First-principles data

## UTaO5 (Pma2)
r2SCAN+rVV10 results
total magnetic moment per atom: 0.00 μ_B/atom

## MgOsSi (#129)
GGA-PBE results
cell volume per atom: 17.1 Å³ per atom

## Y2Pt3Ge5 (Ibam)
r²SCAN results
calculated VBM–CBM gap: 0.00 eV

## CClLa2 (#166)
GGA-PBE results
total magnetic moment per atom: 0.00 μ_B/atom